Simulation summary

| compound | symmetry | case | functional | ΔE_sub [eV] |
|---|---|---|---|---|
| Cd4 S1 Te4 Zn1 | Cm, No. 8 | Bi_Te (site 2 of 4), substituted fraction x = 1/12 | DFT (r2SCAN) | 2.09 |